Computed values

CaFeB$_4$ (Cmmm) by DFT (r2SCAN) → elastic constant C$_{11}$ 426 GPa, elastic constant C$_{12}$ 64.0 GPa, elastic constant C$_{13}$ 71.0 GPa, elastic constant C$_{22}$ 464 GPa, elastic constant C$_{23}$ 64.2 GPa, elastic constant C$_{33}$ 347 GPa
Sr2La6Cu7FeO20 (Pm) by r2SCAN+U → elastic constant C$_{44}$ 73.4 GPa, elastic constant C$_{55}$ 81.8 GPa, elastic constant C$_{66}$ 74.2 GPa, elastic constant C$_{15}$ -1.9 GPa, elastic constant C$_{25}$ -0.7 GPa, elastic constant C$_{35}$ -1.6 GPa
PdAu$_4$ (C2/m) by DFT (r2SCAN) (remark: elastically unstable) → elastic constant C$_{46}$ -27.7 GPa
Y4Pd3Pt (Pm) by DFT (r2SCAN) → elastic constant C$_{46}$ -0.1 GPa
LaMgTe2 (Amm2) by r2SCAN+rVV10 → elastic constant C$_{11}$ 85.1 GPa, elastic constant C$_{12}$ 38.4 GPa, elastic constant C$_{13}$ 40.7 GPa, elastic constant C$_{22}$ 102 GPa, elastic constant C$_{23}$ 23.3 GPa, elastic constant C$_{33}$ 49.2 GPa
clinokurchatovite (CaMgB$_2$O$_5$) by DFT (r2SCAN) → elastic constant C$_{44}$ 39.4 GPa, elastic constant C$_{55}$ 86.2 GPa, elastic constant C$_{66}$ 55.1 GPa, elastic constant C$_{15}$ 21.7 GPa, elastic constant C$_{25}$ 6.6 GPa, elastic constant C$_{35}$ 24.3 GPa
pentahydrite (MgSO$_4$·5H$_2$O) by r2SCAN+rVV10 → elastic constant C$_{45}$ -2.8 GPa, elastic constant C$_{46}$ -3.9 GPa, elastic constant C$_{56}$ -0.9 GPa
Sr2MgBiSb (Cmc21) by r2SCAN+rVV10 → elastic constant C$_{44}$ 17.3 GPa, elastic constant C$_{55}$ 28.7 GPa, elastic constant C$_{66}$ 31.6 GPa
SrScAu$_4$Zn$_2$ (R$\bar{3}$m) by DFT (r2SCAN) → elastic constant C$_{11}$ 128 GPa, elastic constant C$_{12}$ 74.2 GPa, elastic constant C$_{13}$ 52.8 GPa, elastic constant C$_{33}$ 78.5 GPa, elastic constant C$_{44}$ 26.4 GPa, elastic constant C$_{14}$ -11.7 GPa
Zr$_6$GaTe (I4/mmm) by DFT (r2SCAN) → elastic constant C$_{11}$ 188 GPa, elastic constant C$_{12}$ 58.5 GPa, elastic constant C$_{13}$ 73.4 GPa, elastic constant C$_{33}$ 150 GPa, elastic constant C$_{44}$ 63.8 GPa, elastic constant C$_{66}$ 10.4 GPa
Bi$_2$ScGaO$_6$ (P2$_1$/c) by DFT (r2SCAN) → elastic constant C$_{46}$ -3.8 GPa
LaIr$_2$Al$_2$ (I4/mmm) by DFT (r2SCAN) → elastic constant C$_{11}$ 214 GPa, elastic constant C$_{12}$ 99.2 GPa, elastic constant C$_{13}$ 73.4 GPa, elastic constant C$_{33}$ 172 GPa, elastic constant C$_{44}$ 52.5 GPa, elastic constant C$_{66}$ 82.9 GPa
SrLaCoO$_4$ (I4mm) by r2SCAN+U → elastic constant C$_{11}$ 325 GPa, elastic constant C$_{12}$ 63.5 GPa, elastic constant C$_{13}$ 97.0 GPa, elastic constant C$_{33}$ 293 GPa, elastic constant C$_{44}$ 79.9 GPa, elastic constant C$_{66}$ 84.1 GPa
La5YAg6 (Cmmm) by DFT (r2SCAN) → elastic constant C$_{44}$ 22.3 GPa, elastic constant C$_{55}$ 23.9 GPa, elastic constant C$_{66}$ 14.3 GPa
Ca2WO5 (C2) by DFT (r2SCAN) → elastic constant C$_{11}$ 127 GPa, elastic constant C$_{12}$ 59.5 GPa, elastic constant C$_{13}$ 59.6 GPa, elastic constant C$_{22}$ 99.7 GPa, elastic constant C$_{23}$ 71.7 GPa, elastic constant C$_{33}$ 189 GPa
Hf$_3$GeAs$_2$ (Immm) by DFT (r2SCAN) → elastic constant C$_{11}$ 221 GPa, elastic constant C$_{12}$ 38.4 GPa, elastic constant C$_{13}$ 128 GPa, elastic constant C$_{22}$ 320 GPa, elastic constant C$_{23}$ 39.8 GPa, elastic constant C$_{33}$ 219 GPa